Simulation summary

When the aqueous conversion of [Zn(C6H12NO4)(H2O)2]⁺ (distorted octahedral, singlet, ligand bound by 2 alcohol OH, 1 amine N and 1 carboxyl O, protonated at coordinated alcohol O ×2) to [Zn(C6H12NO4)(H2O)]⁺ (trigonal bipyramidal, singlet, ligand bound by 2 alcohol OH, 1 amine N and 1 carboxyl O, protonated at coordinated alcohol O ×2) (balanced by liquid water; ligand, in any protonation state: bicinate) is calculated with r2SCAN-D4/SMD//B3LYP-D4 with no outer waters (remark: not checked against measurements), the standard Gibbs energy change at 25 °C is 15.4 kJ/mol.